Calculated properties

According to HSE, a regular Al-O bond near the interface of Al2O3 on Al0.25Ga0.75N(0001) (1.6 Å into the amorphous Al2O3 from interface 1, the Ga face, (0001), of Al0.25Ga0.75N against Al2O3, total charge 0, reaction: among the atoms of Al-O + HF, a step that breaks O-Al, Al-F, O-H and Al-F and forms O-H, O-Al, Al-F and Al-F) (remark: one path at one site in one model; not checked against measurements) has a reaction energy (final less initial state) of 2.08 eV.

At the optB88-vdW//rev-vdW-DF2 level, the reaction Ru(tmm)* + O* → Ru(CH2C(CH)CH2)* + OH* on Ru(0001) (tmm: trimethylenemethane) (remark: this method puts whole depositions too far uphill) shows a reaction energy (each species adsorbed separately) of 0.26 eV.

According to RPBE on rescaled r2SCAN geometries, a free-standing (100) slab, 0.72 nm thick, of cubic NiAl (Pm-3m, No. 221) (5 atomic layers, Al-terminated on both sides, ordered H adlayer of 6.1 atoms/nm² on the top surface, T = 300 K, transport along [010]) (remark: not checked against measurements) has a ballistic conductance per width (Fermi level shifted by -0.2 eV) of 7.85 G₀/nm, a ballistic conductance per width (Fermi level shifted by -0.1 eV) of 7.13 G₀/nm, a ballistic conductance per width (Fermi level shifted by +0.1 eV) of 8.02 G₀/nm and a ballistic conductance per width (Fermi level shifted by +0.2 eV) of 8.13 G₀/nm.

According to HSE, Ge-doped monoclinic ZrO2 (P21/c) with 6.25% of cation sites doped and uncompensated O vacancies on 3.12% of O sites (no applied stress, one SQS realization with cell contents Zr30Ge2O62) (remark: not checked against measurements) has a mean static permittivity (at fixed strain) of 19.6, a mean optical permittivity of 4.59, a lowest principal static permittivity (at fixed strain) of 17.1, a middle principal static permittivity (at fixed strain) of 20.1 and a highest principal static permittivity (at fixed strain) of 21.4.

At the rev-vdW-DF2 level, MoOCl4 adsorbed on Mo(110) with an Zn precoverage of 14.3 nm⁻² (surface cell area 1.12 nm²) shows a net Bader charge on the adsorbate of -1.09 e, a work function change on adsorption of 0.51 eV and a highest harmonic wavenumber of the adsorbate of 1028 cm-1.

At the GGA-PBEsol level, sphalerite-type Al0.83Sc0.17N with Gd occupying 12.5% of the cation sublattice (no applied stress, one SQS realization with cell contents Al34Sc8Gd6N48) (remark: not checked against measurements) shows an energy relative to the wurtzite phase of 89.3 meV per formula unit.

According to r2SCAN+rVV10, the reaction Si-H + HF → Si-F + H2 of one molecule with one Si-H bond in SiN:H (amorphous, H content 20 at.%, model Si44N62H26) (at one 1.48 Å bond picked for a low transition state, with the attacked Si bonded to H at 1.48, N at 1.71, N at 1.76 and N at 1.79 Å, and the leaving H to 1 Si, in the product) (remark: the glass is a bond-switching model) has a distance from the attacked Si to the molecule's F of 1.64 Å.

According to r2SCAN+rVV10, BuSH adsorbed on Ir(111), with a quarter layer of O in fcc hollows (2×2) (coverage 0.98 per nm², intact) has a shortest bond from adsorbate S to surface Ir of 2.33 Å, a shortest hydrogen bond (S-H···O, from the adsorbate's H to the acceptor) of 2.22 Å, a largest change in S-C bond length on adsorption of 0.016 Å and a largest change in S-H bond length on adsorption of 0.011 Å.